Simulation summary

Compound & Symmetry & Method & Result \\
\hline
Cs2LaGaCl6 & Fm-3m, cubic & r²SCAN + SOC & electronic band gap at the r2SCAN+SOC level 3.33 eV \\
SrCaPd2P2 & P-3m1, trigonal & r²SCAN & atomic volume 20.9 Å³ per atom \\